Calculated properties

orthorhombic cerium europium silver telluride (CeEuAgTe3) in Cmcm; HSE06; calculated least direct gap: 1.52 eV